Simulation summary

MoO2Br2 adsorbed on the Mo (111) facet
functional: rev-vdW-DF2
shortest molybdenum-molybdenum bond from adsorbate to surface: 2.62 Å
smallest bond length between Br of the adsorbate and Mo of the surface: 2.67 Å
smallest bond length between O of the adsorbate and Mo of the surface: 1.86 Å
largest Mo-Br bond length inside the adsorbate: 2.76 Å
largest Mo-O bond length inside the adsorbate: 2.01 Å